r2SCAN+rVV10 predicts that BF3 adsorbed on GaN(0001), with NH2 on three in four of the top Ga atoms and NH3 on the rest (coverage 0.95 per nm², intact) (remark: the slab has an unscreened polarization field) has a shortest bond from adsorbate B to surface N of 1.60 Å, a shortest hydrogen bond (N-H···F, from the surface's H to the acceptor) of 1.84 Å and a largest change in B-F bond length on adsorption of 0.086 Å.